{"formula": "MgY3Ir3Zn2", "sg": "No. 38", "case": "(010) surface, 6.1 Å slab", "xc": "SG4", "work function [eV]": 2.97}
{"formula": "Hf2ZrC2N", "sg": "No. 164", "case": "(10-10) surface, 8.4 Å slab", "xc": "r²SCAN", "work function [eV]": 4.47}
{"formula": "La3IrPd2Sn3", "sg": "No. 189", "case": "(10-10) surface, 6.5 Å slab", "xc": "r2SCAN+SOC", "work function [eV]": 2.60}
{"formula": "Ti5Ru4Rh", "sg": "No. 123", "case": "(110) surface, 6.5 Å slab", "xc": "optB88-vdW", "work function [eV]": 4.30}
{"formula": "TiNb2Mo", "sg": "F-43m", "case": "(110) surface, 9.1 Å film", "xc": "mBEEF", "work function [eV]": 4.46}
{"formula": "PdIn2", "case": "(111) film, about 7 Å thick", "xc": "OFR2", "work function [eV]": 4.10}
{"formula": "NiCu", "sg": "No. 194", "case": "(10-10) surface, 6.4 Å slab", "xc": "GGA-PBEsol", "work function [eV]": 5.03}
{"formula": "Y3Si", "sg": "Pnma", "case": "(010) surface, 4.5 Å film", "xc": "HSE", "work function [eV]": 2.95}
{"formula": "Rh2PdSi2", "sg": "No. 127", "case": "(101) surface, 10.3 Å slab", "xc": "N12", "work function [eV]": 4.46}
{"formula": "Nb8In", "sg": "No. 139", "case": "(110) surface, 13.9 Å slab", "xc": "optB88-vdW", "work function [eV]": 4.81}
{"formula": "TiVRhGa", "sg": "No. 216", "case": "(110) surface, 10.8 Å slab", "xc": "GGA-PBEsol", "work function [eV]": 4.52}
{"formula": "YCo2In", "sg": "No. 51", "case": "(001) surface, 21.2 Å slab", "xc": "HSE", "remark": "doubtful", "work function [eV]": 4.20}